DFT results

Crystal & Case & Functional & Remark & Vacuum level at the polarization's positive face minus that at its negative face [eV] \\
\hline
free-standing ZrO2 slab (parent phase: polar orthorhombic Pca21, orientation: (011), cation layers: 4) & polar axis [001], adsorbed species: OH⁻ (positive face) and H⁺ (negative face), 1 each per 38 Å² & LDA on r2SCAN+rVV10 geometries & not checked against measurements; sensitive to the arrangement of H & 0.89 \\
a free-standing (001) film of 6 cation layers cut from polar orthorhombic (Pca21) Hf0.5Zr0.5O2 & polar axis c, Hf and Zr in alternate planes, with 2 NH3 taken up on each face per 26 Å² cell, faces named by its polarization as cut & r2SCAN+rVV10 & not checked against measurements; the film left that phase as it relaxed, and what it became depends on the search; sensitive to the arrangement of H & -1.17 \\
a free-standing (001) film of 6 cation layers cut from polar orthorhombic (Pca21) HfO2 & polar axis c, with 4 H2O taken up on each face and 1 × (H⁺ taken off on the positive face and H⁺ added on the negative face) per 26 Å² cell & LDA on r2SCAN+rVV10 geometries & not checked against measurements; some molecules are loosely bound and turn easily; sensitive to the arrangement of H & -0.08 \\
a free-standing (0001) film of 7 cation layers cut from wurtzite (P63mc) AlN & bare & r2SCAN+rVV10 & not checked against measurements; unsure, as the film's gap is nearly or fully closed in r2SCAN+rVV10; it may have no barrier to the lower form; only metastable & -2.30 \\